First-principles data

- Sn2GeSi (P3m1): GFN1-xTB (tight binding) atomic volume 28 A^3/atom
- Ge7Sn (P3m1): PBEsol atomic volume 24 A^3/atom
- MnBa2OF6 (Cc): PBE+U magnetic moment per atom 0.3 μ_B/atom
- VMo2WTe8 (Pm), -1.2% biaxial strain in the (001) plane: PBE+D3(BJ) cell length a 6.243 Å, b 3.428 Å, c 13.23 Å, ρ 8.507 g/cm3, mean nearest-neighbour (NN) spacing 2.710 Å, shortest center-to-vertex distance in the Te coordination polyhedron 2.658 Å
- GeSi2N4 (Pm), at 3 GPa: PBEsol CBM effective mass 0.42 m0
- GeSb4Se4 (P-3m1): r2SCAN+rVV10 atomic volume 27 A^3/atom
- AgCu5Sn2 (Pm), +1.6% uniaxial strain along [001]: LDA density of states within about 0.2 eV of the Fermi energy 0.254 states/eV per atom, strain energy 0.706 meV atom⁻¹, uniaxial stress (tension positive) 1.042 GPa
- hexagonal dinickel silicide: revTPSS density of states within about 0.2 eV of the Fermi energy 0.570 states/eV per atom